{"formula": "a free-standing (-111) film of 3 cation layers cut from monoclinic (P21/c) HfO2", "case": "in-plane lattice relaxed, with areas as cut, bare", "xc": "one-shot HSE06 on r²SCAN+rVV10 orbitals and geometries", "remark": "not checked against measurements", "surface energy γ (mean of both faces) [J/m2]": 1.09, "E − E(bulk monoclinic P21/c) [meV per cation]": 492.5}